{"formula": "ZrTi₃Al₄", "sg": "P4/mmm, No. 123", "xc": "r2SCAN", "elastic shear modulus [GPa]": 69, "modulus of elasticity [GPa]": 172}
{"formula": "Mg₃Pd₄Bi", "sg": "Im-3m, No. 229", "xc": "r2SCAN+rVV10", "elastic shear modulus [GPa]": 32, "modulus of elasticity [GPa]": 86}
{"formula": "Sr₄SbI₅", "sg": "C2/m, No. 12", "xc": "r2SCAN+rVV10", "elastic shear modulus [GPa]": 10, "modulus of elasticity [GPa]": 26}
{"formula": "CuAl₂O₄", "sg": "I4₁/amd, No. 141", "xc": "r2SCAN+U", "elastic shear modulus [GPa]": 94, "modulus of elasticity [GPa]": 245}
{"formula": "Sc₈CoCu₂", "sg": "C2/m, No. 12", "xc": "r2SCAN", "elastic shear modulus [GPa]": 37, "modulus of elasticity [GPa]": 95}
{"formula": "Ni₅Rh₄", "sg": "I4/mmm, No. 139", "xc": "LDA", "elastic shear modulus [GPa]": 121, "modulus of elasticity [GPa]": 315}
{"formula": "LuNiGa", "sg": "Pnma, No. 62", "xc": "r2SCAN+rVV10", "elastic shear modulus [GPa]": 38, "modulus of elasticity [GPa]": 102}
{"formula": "Ruddlesden–Popper Sr₃Ti₂O₇", "sg": "I4/mmm, No. 139", "xc": "PBEsol", "elastic shear modulus [GPa]": 90, "modulus of elasticity [GPa]": 226}
{"formula": "HfW2O8", "sg": "C2/c", "xc": "r2SCAN", "elastic shear modulus [GPa]": 47, "modulus of elasticity [GPa]": 123}
{"formula": "AgMgGaTe₃", "sg": "Cm, No. 8", "xc": "r2SCAN+rVV10", "elastic shear modulus [GPa]": 14, "modulus of elasticity [GPa]": 38}
{"formula": "ε-Ni₃N", "xc": "r2SCAN", "elastic shear modulus [GPa]": 79, "modulus of elasticity [GPa]": 213}
{"formula": "hexagonal Mn₅Si₃", "xc": "r2SCAN", "elastic shear modulus [GPa]": 88, "modulus of elasticity [GPa]": 220}
{"formula": "CrSeBr", "sg": "Pmmn", "xc": "r2SCAN+rVV10", "elastic shear modulus [GPa]": 24, "modulus of elasticity [GPa]": 58}
{"formula": "MoZn₃", "sg": "I4/mmm, No. 139", "xc": "r2SCAN", "elastic shear modulus [GPa]": 39, "modulus of elasticity [GPa]": 107}
{"formula": "Sc₂SiTe", "sg": "I4₁/amd, No. 141", "xc": "r2SCAN", "elastic shear modulus [GPa]": 44, "modulus of elasticity [GPa]": 109}
{"formula": "Ti₆InBi", "sg": "Pm-3, No. 200", "xc": "PBEsol", "elastic shear modulus [GPa]": 32, "modulus of elasticity [GPa]": 88}
{"formula": "Pr₃SnTe₂", "sg": "C2/c, No. 15", "xc": "r2SCAN+rVV10", "elastic shear modulus [GPa]": 33, "modulus of elasticity [GPa]": 84}
{"formula": "Tb₂Fe₃Si₅", "sg": "P4/mnc, No. 128", "xc": "r2SCAN", "elastic shear modulus [GPa]": 107, "modulus of elasticity [GPa]": 256}
{"formula": "Heusler Ni₂ZrIn", "xc": "r2SCAN", "elastic shear modulus [GPa]": 59, "modulus of elasticity [GPa]": 157}
{"formula": "MgRhBi", "sg": "Cmcm, No. 63", "xc": "r2SCAN+rVV10", "elastic shear modulus [GPa]": 39, "modulus of elasticity [GPa]": 104}
{"formula": "HfTi₃N₄", "sg": "Cmmm, No. 65", "xc": "r2SCAN", "elastic shear modulus [GPa]": 189, "modulus of elasticity [GPa]": 464}
{"formula": "CeMo₂O₈", "sg": "P-3m1, No. 164", "xc": "r2SCAN+D4", "elastic shear modulus [GPa]": 19, "modulus of elasticity [GPa]": 48}
{"formula": "Ag₃Au₄", "sg": "Immm, No. 71", "xc": "r2SCAN", "elastic shear modulus [GPa]": 29, "modulus of elasticity [GPa]": 80}
{"formula": "Ti2WGa", "sg": "Fm-3m", "xc": "r2SCAN", "elastic shear modulus [GPa]": 66, "modulus of elasticity [GPa]": 175}